Simulation summary

| compound | symmetry | method | energy by which the lowest direct gap exceeds the band gap with the DD-r2SCANH functional [eV] |
|---|---|---|---|
| HgBeTe₂ | I4̄2d, No. 122 | DD-r2SCANH with spin-orbit coupling | 0.00 |
| antifluorite dimagnesium germanide | Fm3̄m, No. 225 | DD-r2SCANH with spin-orbit coupling | 1.27 |
| InAlTe3 | Cc | DD-r2SCANH with spin-orbit coupling | 0.25 |
| Cu₂CdSiTe₂S₂ | C2, No. 5 | DD-r2SCANH with spin-orbit coupling | 0.00 |